Computed values

When Al$_{2}$In$_{2}$N$_{2}$PAs in Pmm2 (-1% (100) biaxial strain) is calculated with HSE06 hybrid DFT, the atomic volume is 17.5 Å³/atom.
When CuMgZnAlTe$_{4}$ in I$\bar{4}$ is calculated with r2SCAN+D4, the atomic volume is 28.9 Å³/atom.
We ran HSE06 hybrid DFT on MgV2S4 in C2/m (remark: doubtful: a missing or small moment may come from starting with too little spin, or none) and found that its atomic volume is 16.3 Å³/atom.
When SnSi$_{3}$Ge$_{3}$C in Cm is calculated with GFN1-xTB (tight binding), the atomic volume is 20.4 Å³/atom.
When MgHfZrPd in P4mm is calculated with HSE06 hybrid DFT, the atomic volume is 20.0 Å³/atom.
When YPdCdGe$_{2}$ in F222 is calculated with PET-OMat-S (machine-learned potential), the atomic volume is 19.9 Å³/atom.
When ordered Mg$_{0.5}$Hg$_{0.25}$Zn$_{0.25}$Se in I$\bar{4}$2m is calculated with PET-MAD-S 1.6+D3(BJ) (machine-learned potential), the atomic volume is 25.7 Å³/atom.
We ran vdW-DF-cx on Zr$_{6}$CSb in R$\bar{3}$ and found that its atomic volume is 20.5 Å³/atom.